Computed values

According to PBE0, Zr-site Ti next to a Zr-site vacancy in monoclinic O2Zr [P21/c, no. 14] (remark: some electrons of Ti_Zr–v_Zr(-5) may be the host's own; Ti_Zr–v_Zr(-5) may not be converged; Ti_Zr–v_Zr can rearrange into a lower defect; v_Zr can rearrange into a lower defect) has an association energy (Ti_Zr (q = -1) + V_Zr (q = -4) -> (Ti_Zr–V_Zr) (q = -5), positive if bound) of -0.46 eV.
According to r²SCAN, O-site C next to O-site N in monoclinic HfO2 [P21/c, no. 14] (remark: C_O–N_O(+7) may not be converged; the host may rearrange around C_O(+6); C_O(+6) may not be converged; a level of C_O–N_O may be missing) has an association energy (C_O (q = +6) + N_O (q = +1) -> (C_O–N_O) (q = +7), positive if bound) of 0.35 eV.